When F4 Ge1 V1 [Pmn21] is calculated with r2SCAN+U, the site-projected magnetic moment of V is 2.22 Bohr magnetons. When Cr1 Fe2 Ni1 [I4/mmm] is calculated with r2SCAN meta-GGA, the number of 3d electrons per chromium atom in filled states is 5.1, the DOS-weighted average of E − E_F over occupied Cr 3d states is -2.60 eV, the number of 3d electrons per iron atom in filled states is 6.7, the DOS-weighted average of E − E_F over occupied Fe 3d states is -2.97 eV, the number of 3d electrons per nickel atom in filled states is 8.8 and the DOS-weighted average of E − E_F over occupied Ni 3d states is -2.23 eV. We ran r2SCAN+rVV10 on C12H14O4S [P21] and found that its volume per atom is 9.3 A^3/atom. We ran r2SCAN meta-GGA on Cu1 Gd2 Ir2 [Immm] and found that its bare intraband plasma frequency ħω_p is 3.92 eV, its minimum Drude plasma frequency over polarization directions is 3.81 eV, its first (lowest) plasmon energy is 13.05 eV, its solar absorptance at zero transmittance is 46 %, its fraction of daylight transmitted by a 10-nm-thick film is 27 % and its bandwidth of hyperbolic dispersion is 0.00 eV.